* ZnPbSeTe [R3m, #160]: DFT-LDA computed band gap 0.20 eV
* SbGaSe₂Te [Cm, #8]: r²SCAN+D3(BJ) average DOS within approximately ±0.2 eV of the Fermi level 0.130 states/eV per atom
* Cu₂O [R3̄m, #166], +1.2% uniaxial deformation along [11̄00]: DFT (PBEsol) elastic strain energy -0.034 meV/atom, uniaxial tensile stress (negative in compression) -0.048 GPa
* TiSi3O8 [P-4m2]: rigid-ion Morse (force field) cell volume per atom 18.5 Å³ per atom